Calculated properties

We ran HSE06 ΔSCF on r2SCAN+rVV10 geometries on a Si atom (bonded to 2 H and 2 I, and to 2 O of the surface) of intact adsorbed SiH2I2 on hydroxylated m-ZrO2(-111) slab with 4.5 bridge-bonded OH per nm² of surface (at a coverage of 0.75/nm²) (remark: its lab check passed, but had no case like this; at best metastable, as a reacted form is lower; a bond of the surface opens) and found that its core-level Si 2p3/2 binding energy (from the vacuum level of the adsorbate-free surface, calibrated to one measured line) is 106.10 eV. We ran HSE06 ΔSCF on r2SCAN+rVV10 geometries on a Si atom (bonded to 3 Cl and Si) of intact adsorbed Si2Cl6 on bare GaN(10-10) (coverage 1.01 per nm²) (remark: its lab check passed, but had no case like this; partly dissociated, with a bond stretched by over 18%; at best metastable, as a reacted form is lower) and found that its core-level Si 2p3/2 binding energy (from the vacuum level of the adsorbate-free surface, calibrated to one measured line) is 107.84 eV. We ran PBEsol ΔSCF on r2SCAN+rVV10 geometries on a surface Si atom (bonded to 3 Si, and to C of the adsorbate; level with the adsorbate-free surface's top heavy atom) beside reacted CH2 (turned into CH3 (with H from the slab, on Si)) on Si(111) slab with every first-layer Si singly terminated by H (at a coverage of 0.87/nm²) (remark: other products may be lower) and found that its core-level Si 2p3/2 binding energy (from the vacuum level of the adsorbate-free surface, calibrated to one measured line) is 104.28 eV and its core-level Si 2p3/2 binding-energy shift (relative to the substrate's own line) is 0.15 eV. We ran RPBE ΔSCF on r2SCAN+rVV10 geometries on a surface Si atom (bonded to 6 Ni, and to Hf of the adsorbate; 1.4 Å below the adsorbate-free surface's top heavy atom) beside reacted HfI4 (split into HfI2 (on Ni and Si), I (on Ni) and I (on Si)) on bare Pnma-NiSi(010) (shortest cell edge along b) (at a coverage of 0.89/nm²) (remark: its lab check passed, but had no case like this; the thin slab distorts; the surface is metastable, as it has a lower form; other products may be lower) and found that its core-level Si 2p3/2 binding energy (from the Fermi level, calibrated to one measured line) is 99.61 eV and its core-level Si 2p3/2 binding-energy shift (relative to the substrate's own line) is -0.07 eV. When a surface Si atom (bonded to 3 N, and to Cl of the adsorbate; 0.4 Å above the adsorbate-free surface's top heavy atom) beside reacted SiMe3Cl (split into C3H9Si (on N) and Cl (on Si)) on bare β-Si3N4(10-10) (coverage 0.76 per nm²) is calculated with r2SCAN ΔSCF on r2SCAN+rVV10 geometries (remark: its lab check passed, but had no case like this; other products may be lower), the core-level Si 2p3/2 binding energy (from the vacuum level of the adsorbate-free surface, calibrated to one measured line) is 108.04 eV, the core-level Si 2p3/2 binding-energy shift (relative to the substrate's own line) is 0.65 eV, the initial-state part of the Si 2p3/2 shift (relative to the substrate's own line) is 0.55 eV and the final-state (screening) part of the Si 2p3/2 shift (relative to the substrate's own line) is 0.10 eV. When a Si atom (bonded to 3 H and Si, and to O of the surface) of intact adsorbed Si2H6 on bare monoclinic HfO2(-111) (coverage 0.76 per nm²) is calculated with r2SCAN ΔSCF on r2SCAN+rVV10 geometries (remark: its lab check passed, but had no case like this; at best metastable, as a reacted form is lower), the core-level Si 2p3/2 binding energy (from the vacuum level of the adsorbate-free surface, calibrated to one measured line) is 105.81 eV. We ran r2SCAN ΔSCF on r2SCAN+rVV10 geometries on a Si atom (in C3H9Si; bonded to 3 C, and to Si and Ti of the surface) of reacted SiMe3(OMe) (split into C3H9Si (on Si and Ti) and CH3O (on Ti)) on clean C54 TiSi2(001) surface (at a coverage of 0.64/nm²) (remark: its lab check passed, but had no case like this; the thin slab distorts; the surface is metastable, as it has a lower form; other products may be lower) and found that its core-level Si 2p3/2 binding energy (from the Fermi level, calibrated to one measured line) is 100.09 eV, its core-level Si 2p3/2 binding-energy shift (relative to the substrate's own line) is 1.12 eV, its initial-state part of the Si 2p3/2 shift (relative to the substrate's own line) is 0.32 eV and its final-state (screening) part of the Si 2p3/2 shift (relative to the substrate's own line) is 0.80 eV. We ran r2SCAN ΔSCF on r2SCAN+rVV10 geometries on a surface Si atom (bonded to O and 2 C, and to Si of the adsorbate; 1.4 Å below the adsorbate-free surface's top heavy atom) beside reacted SiH2 (turned into CH5Si (with CH3 from the slab, on Si)) on α-cristobalite SiO2(101) with 2.4 OSiMe3 and 2.4 OH per nm² (coverage 0.61 per nm²) (remark: its lab check passed, but had no case like this; one of several forms of this termination; other products may be lower) and found that its core-level Si 2p3/2 binding energy (from the vacuum level of the adsorbate-free surface, calibrated to one measured line) is 105.47 eV, its core-level Si 2p3/2 binding-energy shift (relative to the substrate's own line) is -2.37 eV, its initial-state part of the Si 2p3/2 shift (relative to the substrate's own line) is -1.75 eV and its final-state (screening) part of the Si 2p3/2 shift (relative to the substrate's own line) is -0.62 eV. When a Si atom (in a molecule with no bond to the surface; bonded to 2 H and 2 N) of intact adsorbed SiH2(NEt2)2 on hydroxyl-terminated α-Al2O3(0001) at a bridging OH coverage of 15.3 nm⁻² (at a coverage of 0.73/nm²) is calculated with HSE06 ΔSCF on r2SCAN+rVV10 geometries (remark: its lab check passed, but had no case like this), the core-level Si 2p3/2 binding energy (from the vacuum level of the adsorbate-free surface, calibrated to one measured line) is 105.39 eV. We ran HSE06 ΔSCF on r2SCAN+rVV10 geometries on a surface Si atom (bonded to 3 C, and to O of the adsorbate; level with the adsorbate-free surface's top heavy atom) beside reacted EtOH (split into C2H5O (on Si) and H (on C)) on bare 4H-SiC(11-20) (at a coverage of 0.93/nm²) (remark: other products may be lower) and found that its core-level Si 2p3/2 binding energy (from the vacuum level of the adsorbate-free surface, calibrated to one measured line) is 105.35 eV and its core-level Si 2p3/2 binding-energy shift (relative to the substrate's own line) is -0.21 eV. We ran PBEsol ΔSCF on r2SCAN+rVV10 geometries on a Si atom (bonded to 2 N and 2 C) of intact adsorbed SiMe2(NMe2)2 on pristine tantalum (110) substrate (at a coverage of 0.81/nm²) (remark: its lab check passed, but had no case like this; at best metastable, as a reacted form is lower) and found that its core-level Si 2p3/2 binding energy (from the Fermi level, calibrated to one measured line) is 102.00 eV.